ωB97M-V/SMD//B3LYP-D4 run on Si-Si dimer bond cleavage by aqueous OH⁻ at SiF-Si in the H-terminated nine-atom Si(100) cage cluster model of silicon, plus 3 explicit H2O, etchant conc. 1 M, proceeding associatively (remark: this method missed its lab check) finished: Gibbs energy barrier at 25 °C (largest rise from the reactants or any minimum reached first) = 37.4 kJ/mol, log10 of the Eyring rate per bond in s⁻¹ (25 °C, 1 mol/L of etchant) = 6.2, log10 of the second-order Eyring rate constant per bond in L mol⁻¹ s⁻¹ (25 °C, dilute limit) = 6.2
rev-vdW-DF2 run on atomic F adsorbate on the Ru(0001) slab, 1.7 × 10¹⁴ F atoms/cm², lowest-energy position finished: vibrational frequency of F in the fixed host (lowest of three modes) = 83 cm⁻¹, vibrational frequency of F in the fixed host (middle of three modes) = 99 cm⁻¹, vibrational frequency of F in the fixed host (highest of three modes) = 340 cm⁻¹
HSE06-D3//r²SCAN+rVV10 run on Hf(NEt2)4 adsorbed on amorphous HfO2 with 6.7 OH per nm², coverage 0.42 per nm², reacted: HfC16H41N4 (with H from the surface, on O) (remark: not checked against measurements; one small patch, and a learned potential made the glass; other products may be lower) finished: reactive adsorption energy from the gas (negative if exothermic) = -2.29 eV
rev-vdW-DF2 run on reaction of adsorbed cyclo[CH₂CH₂CHCHCH₂CHCHCH] with adsorbed O to adsorbed cyclo[CCH₂CH₂CHCHCH₂CHCH] and OH on Rh(211) finished: C-H distance in the transition state (breaking bond) = 1.53 Å, H-O distance in the transition state (forming bond) = 1.15 Å, magnitude of the transition state's imaginary frequency (rigid slab) = 1135 cm-1, net Bader charge on the adsorbate in the transition state = -0.79 e, zero-point correction to the forward barrier = -0.21 eV
rev-vdW-DF2 run on the reaction SiClF2* → SiF2* + Cl* on Si-terminated C49-TiSi2(021) (axes a < c < b) (remark: this method missed its lab check; no saddle was found on the path) finished: energy of the proposed path's top above the adsorbed reactant = 0.35 eV
CCSD(T)//PBE0-D3(BJ) run on gas-phase reaction SiMe3Cl → SiMe2Cl + Me finished: bond dissociation enthalpy at 298 K = 387.4 kJ/mol
HSE06 on r²SCAN geometries run on a-InGaZnO₄, Zn atom (bonded to 4 O; 3.57 Å from the defect) at an O vacancy (charge +2; the missing O was bonded to 1 In, 1 Ga and 1 Zn; nearest metals Ga at 2.1 Å, Zn at 2.1 Å, In at 2.5 Å, Ga at 3.0 Å and Zn at 3.4 Å) (remark: such values missed their lab check; a learned potential made the glass) finished: quadrupole coupling C_Q of ⁶⁷Zn = 23.8 MHz
RPBE//r²SCAN+rVV10 run on bulk ZrF4 (C2/c), etch reaction ZrF4(s) + 2 HCl(g) → ZrF2Cl2(g) + 2 HF(g) (remark: only r2SCAN+rVV10 has a lab check's verdict) finished: overall reaction energy per atom removed = 0.85 eV
rev-vdW-DF2//r²SCAN+rVV10 run on hydroxylated (1̄11) surface of monoclinic ZrO₂, with 4.5 bridging OH groups per nm², reaction O-H* + Zr(NMe2)4 → O-Zr(NMe2)3* + HNMe2 (Zr(NMe2)4 = tetrakis(dimethylamido)zirconium), surface cell area 1.33 nm² (remark: not checked against measurements) finished: reaction energy (from the separated reactants to the adsorbed products) = -2.76 eV, reaction energy (from the separated reactants to the separated products) = -2.79 eV, desorption energy of the gaseous product = -0.03 eV
DFT (LDA) run on tetragonal (P42/nmc) phase of ZrO₂ with cation-site Sc on 6.25% of cation sites and anion-site F on 3.12% of anion sites, zero stress, one Zr₃₀Sc₂O₆₂F₂ special quasirandom structure (SQS) (remark: not checked against measurements) finished: mean optical permittivity = 5.48
scalar-relativistic r²SCAN run on pair of neutral V and Ge atoms in vacuum, lowest-energy state found, μ > 0 for Ge(δ+) polarity finished: dipole moment (1.2 Å apart) = -2.43 D, dipole moment (1.3 Å apart) = -3.09 D, dipole moment (1.4 Å apart) = -1.40 D, dipole moment (1.5 Å apart) = -0.97 D, dipole moment (1.6 Å apart) = -1.45 D, dipole moment (1.8 Å apart) = -2.23 D
HSE06 on r²SCAN geometries run on amorphous In-Ga-Zn oxide (In:Ga:Zn = 2:1:3), O atom (bonded to 1 In and 3 Zn; 3.16 Å from the defect) at interstitial H (charge -1; as H on metal; nearest metals Zn at 1.6 Å, Zn at 1.7 Å, In at 2.9 Å, In at 3.1 Å and Zn at 3.3 Å) (remark: such values missed their lab check; a learned potential made the glass; usually not the lowest form at this charge) finished: quadrupole coupling C_Q of ¹⁷O = -1.44 MHz
r²SCAN+rVV10 run on CF3 adsorbed on Si(100)-(2×1), with one Cl on each dimer atom, coverage 0.85 per nm², intact (remark: a bond of the surface opens) finished: deformation energy of the surface = 2.51 eV, deformation energy of the adsorbate = 0.17 eV, interaction energy of the deformed adsorbate and surface = -3.05 eV, nonlocal dispersion term of the adsorption energy = -0.30 eV, zero-point energy change on adsorption = 0.04 eV, highest harmonic wavenumber of the adsorbate = 1129 cm-1
HISS run on N_O + F near the interface of amorphous Al₂O₃ on amorphous InGaZnO₄, d_int = 6.5 Å (in a-InGaZnO₄, from interface #1) (remark: one site in one model; a metastable level in HSE06; includes a wider rearrangement of the stack; the same calculation in HSE06 missed its lab check) finished: transition level above valence band of amorphous InGaZnO4 (+2/+1) = 2.47 eV
harmonic transition-state theory on r²SCAN+rVV10//rev-vdW-DF2 run on the reaction AlH(hfac)* → Al(hfac)* + H* on Al-terminated θ-CuAl2(001), hfac: hexafluoroacetylacetonate (remark: the same calculation in rev-vdW-DF2 missed its lab check on barriers; the saddle has no imaginary mode on a rigid slab) finished: log10 of the forward rate constant in s⁻¹ (200 °C) = 0.8, log10 of the forward rate constant in s⁻¹ (300 °C) = 2.9, log10 of the forward rate constant in s⁻¹ (400 °C) = 4.5, log10 of the backward rate constant in s⁻¹ (300 °C, per site at unit coverages) = 8.7
TASK run on a Se vacancy near the interface of amorphous HfO2 on monolayer WSe2, 1.6 Å into the monolayer WSe2 from interface 1 (remark: one site in one model; one charge is only metastable; the same calculation in HSE06 missed its lab check) finished: transition level above valence band of monolayer WSe2 (-1/-2) = 1.68 eV
rev-vdW-DF2 run on Al/Rh-terminated RhAl(110) with adsorbed Al(C₂H₅)₂Cl finished: Al-Cl bond length within the adsorbate = 2.35 Å
HISS run on V_O in a-In-Zn-O (In:Zn = 2:1), site-averaged (remark: a learned potential made the glass; leaves out levels buried in the valence band, so may be too shallow; some of its traps are shallow in r2SCAN, and may ionise in a larger cell) finished: filled Kohn-Sham defect level relative to the conduction band minimum (charge 0) = -1.24 eV
DFT (LDA) run on rutile TiO2 with 1 Mg for Ti and 1 O vacancy in 8 formula units, lowest arrangement found, (101) film clamped to the lattice of IrO2, space group P1, the ideal rutile cell's axes, single domain at 0 K and fixed strain (remark: the same calculation in r2SCAN+rVV10 missed its lab check; for one orientation of the dopants; the cell is polar, so this may be a frozen ferroelectric's response; undoped rutile TiO2 comes out much too soft) finished: lowest principal static permittivity = 53.7, middle principal static permittivity = 62.4, highest principal static permittivity = 79.2
ωB97X-D3(BJ) run on the gas-phase ligand exchange Cu(dmap)2 + Si2H6 → CuH(dmap) + CH3N(CH3)CH2CH(CH3)OSiH2SiH3, dmap: 1-dimethylamino-2-propoxide finished: activation entropy at 298 K and 1 bar (from separated reactants, doublet path) = -176.9 J/(mol K), zero-point contribution to the activation enthalpy (from separated reactants, doublet path) = 5.5 kJ/mol
r²SCAN+rVV10 run on unsupported 5-cation-layer Hf₀.₅Zr₀.₅O₂ (111) slab cleaved from the monoclinic P21/c phase, Hf/Zr alternating plane by plane, 2×1 in-plane cell, unpassivated (remark: not checked against measurements) finished: surface stress along the cell's 14.59 Å edge (positive if tensile) = 4.61 N/m, surface stress perpendicular to the cell's 14.59 Å edge (positive if tensile) = 1.89 N/m, magnitude of the shear surface stress along the cell's 14.59 Å edge = 1.42 N/m
BEEF-vdW on rev-vdW-DF2 geometries run on clean (001) surface of monoclinic WO₃, ordered monolayer of the amine C12H27N (R-NH2 → RNH2*, R = dodecyl), molecules packed at 3.69 per nm², 2 to a cell (remark: this kind of calculation missed its lab check; such changes were mostly too negative) finished: change in work function on coating (the step in the vacuum level, with no band bending) = -1.96 eV
PBE0-D3(BJ)/SMD//B3LYP-D4 run on the aqueous cleavage of the Si-O bond of Si(OH)3-OSiH3 (a cluster model of SiO2) by H3PO4, 3 further explicit waters, etchant at 1 mol/L, an alternative to the lowest path found, associative path (remark: this method missed its lab check) finished: Gibbs energy barrier at 25 °C (largest rise from the reactants or any minimum reached first) = 81.1 kJ/mol
ωB97X-D3(BJ) run on gas-phase reaction MoF6 + SiH3NHSiH3 → Mo(N(SiH3)2)F5 + HF, second reactant: a molecular model of an imide bridge; surface modeled: silicon nitride finished: activation entropy at 298 K and 1 bar (from separated reactants, singlet path) = -196.4 J/(mol K), zero-point contribution to the activation enthalpy (from separated reactants, singlet path) = 1.7 kJ/mol
PW6B95-D3(BJ)//ωB97X-D3(BJ) run on gas-phase reaction Si(CH3)3(NHSi(CH3)3) + SiH3OH → Si(CH3)3(OSiH3) + Si(CH3)3(NH2), second reactant: a molecular model of a lone silanol, in its smallest model; surface modeled: silica (remark: not checked against measurements) finished: activation enthalpy at 298 K (from separated reactants, singlet path) = 74.0 kJ/mol
CCSD(T)//ωB97X-D3(BJ) run on gas-phase reaction e + MgCl(OH) → Mg(OH) + Cl⁺ + 2e (remark: not checked against measurements) finished: thermochemical threshold energy at 0 K = 17.70 eV
r²SCAN+rVV10 run on O₂ adsorbed on the clean β-Ga₂O₃(010) surface, associative (non-dissociative) adsorption at 0.73 nm⁻² (remark: the program warned about an electronic state; the gap nearly closes, so it's sensitive to the cell and method; the surface is metastable, as it has a lower form) finished: shortest bond from adsorbate O to surface Ga = 1.97 Å, largest change in O-O bond length on adsorption = 0.113 Å
r²SCAN+rVV10 run on Pb adatom on free-standing graphene with a tetravacancy (one C and its three nearest neighbours removed), relaxed adsorption geometry finished: Bader charge of Pb = 0.94 e, Hirshfeld moment of Pb = 0.00 μB, net spin moment = 0 μB, shortest Pb-C distance = 2.47 Å
transition-state theory on ωB97M-V//PBE0-D3(BJ) run on gas-phase reaction B(NiPr2)3 → BH(NiPr2)2 + iPrN=CMe2 (remark: not checked against measurements) finished: log10 of the high-pressure rate constant in s⁻¹ (200 °C) = -14.4, log10 of the high-pressure rate constant in s⁻¹ (300 °C) = -9.4, log10 of the high-pressure rate constant in s⁻¹ (400 °C) = -5.9
HSE06 on r²SCAN geometries run on a-InGaO (In:Ga = 1:5), H atom (of a hydroxyl; nearest O at 0.976 and 1.84 Å; its O has Ga at 1.98 Å (which has 5 O), In at 2.29 Å (5 O), In at 2.57 Å (4 O)) at interstitial H (charge -1; as a hydroxyl; nearest metals Ga at 2.6 Å, Ga at 2.6 Å, In at 2.8 Å, Ga at 3.1 Å and Ga at 3.1 Å) (remark: such values missed their lab check, which had only other elements; a learned potential made the glass; metals trap two of the electrons, and in HSE06 such forms are almost never as stable as charge +1) finished: quadrupole coupling C_Q of ²H = 0.258 MHz, field-gradient asymmetry η = 0.04
ωB97X-D3(BJ) run on gaseous Ti(OiPr)2, name: diisopropoxotitanium finished: zero-point energy = 5.358 eV
DFT-r2SCAN run on Σ5 (430)/(100)[001] asymmetric tilt grain boundary in CsCl-type RuAl (remark: may depend on the cell's size) finished: radius of the largest interstitial hole, to the nearest nucleus = 2.13 Å